Computed values

At the LAK on r2SCAN geometries level, an In atom (bonded to 6 O; 2.93 Å from the defect) at interstitial H (charge -1; as a hydroxyl; nearest metals In at 2.4 Å, Zn at 2.5 Å, In at 2.7 Å, In at 2.9 Å and In at 2.9 Å) in non-crystalline In-Zn oxide of metal composition In:Zn = 5:1 (remark: such values missed their lab check, which had only other elements; a learned potential made the glass; it may ionize in a larger cell; metals trap two of the electrons, and in HSE06 such forms are almost never as stable as charge +1) shows a ¹¹⁵In NQCC (C_Q) of 355 MHz.
At the PBEsol level, the band of the Hf-N stretch of N bonded to two C and Hf (mixed with the rock of CH3 bonded to C; rock of CH3 bonded to N; the higher in wavenumber of 2 such; 2 modes per cell) at the reacting site after the step N-H* + Hf(NEtMe)4 → N-Hf(NEtMe)3* + HNEtMe on NH2/H-terminated Si(100)-(2×1) (one of each per dimer, all NH2 on the same side of the dimer row) (slab model with a cell area of 1.2 nm²) (remark: not checked against measurements; the product may have lower forms; rough, from few k-points) shows an integrated IR absorption intensity per cell, summed over both in-plane polarisations of 97 km/mol.
At the r2SCAN level, silicon solute at the Σ11[1-10](332) symmetrical tilt grain boundary in face-centered cubic aluminum (1 solute atom per 1.12 nm²) (remark: only its sign was checked against measurements) shows a change in ideal work of separation per segregant atom, Rice-Wang thermodynamic model, segregant at its most favourable site on either fracture surface (negative if embrittling) of -0.16 eV and a work of separation with solute minus that without, per area (solute at the most stable site of either fracture surface) of -0.02 J/m².
At the r2SCAN+rVV10 level, GaN(10-10), with one NH2 on each top Ga and one H on each top N, after replacing 4.1 NH2 per nm² by F (0.99 nm² cell) shows a back-bond scission count per cell of 0.
At the HSE06 on r2SCAN geometries level, an O atom (bonded to 1 Ga and 2 Zn at 1.82 to 2.00 Å) in non-crystalline Ga-Zn oxide of metal composition Ga:Zn = 1:2 (non-defective cell, melt-quench realization 7) (remark: such values missed their lab check; a learned potential made the glass) shows a ¹⁷O quadrupolar coupling constant C_Q of 2.49 MHz.
According to a collision-limit estimate on ωB97M-V//PBE0-D3(BJ), the gas-phase reaction InMe2(GeH3) → InMe2 + GeH3 (remark: not checked against measurements) has a log10 k∞ (s⁻¹), upper bound, 200 °C of -10.3, a log10 k∞ (s⁻¹), upper bound, 300 °C of -5.4 and a log10 k∞ (s⁻¹), upper bound, 400 °C of -2.0.
At the PBEsol on HSE06 geometries level, a Rh interstitial in 4H-carborundum (4H polytype, charge 0, spin 1/2, about C1 symmetry, nucleus: Si with 4 C at 1.85 to 2.03 Å and 1 Rh at 2.26 Å, 1.97 Å from the atom with the most spin) (remark: the isotropic part lacks core polarization) shows an isotropic hyperfine constant a(²⁹Si) of 12.7 MHz and a ²⁹Si anisotropic HFCC A_aniso (A∥ = A_iso + 2A_aniso) of 0.21 MHz.
According to r2SCAN ΔSCF, Si on the Y site complexed with Al on the Y site in bixbyite yttrium sesquioxide (charge +1, on the Y site with 6 O at 2.28 Å and the Y site with 6 O at 2.25 to 2.33 Å, atom: O with 1 Si at 1.66 Å and 2 Y at 2.42 to 2.47 Å, 1.7 Å from the defect) (remark: such values missed their lab check) has an O 1s core-level binding energy shift from the defect-free crystal of 0.80 eV, an initial-state contribution to the O 1s core-level shift relative to the perfect crystal of 0.42 eV and a final-state relaxation contribution to the O 1s BE shift from the perfect-lattice value of 0.38 eV.